Calculated properties

| Crystal | Case | Method | Minimum harmonic wavenumber among the band's modes [1/cm] | Highest harmonic frequency in the band [1/cm] | Harmonic vibrational frequency for an electric field normal to the surface [1/cm] | Harmonic wavenumber ν̃ probed by an in-plane electric field [1/cm] |
|---|---|---|---|---|---|---|
| Si(110) with each topmost Si atom capped by a single H | band of the Si-H stretch of SiH bonded to three Si (5 modes per cell) at the reacting site before the step Si-H* + MoO2Cl2 → Si-MoO2Cl* + HCl, lateral cell size 1.3 nm² | r2SCAN+rVV10 | 2140 | 2151 | 2150 | 2141 |
| chlorine-terminated germanium (100)-(2×1) with one chlorine atom at each end of every dimer | band of the Ge-Cl stretch of Cl bonded to Ge (mixed with the motion of the slab's own bonds; 8 modes per cell), lateral cell size 1.3 nm² | r2SCAN+rVV10 | 399 | 437 | 437 | 408 |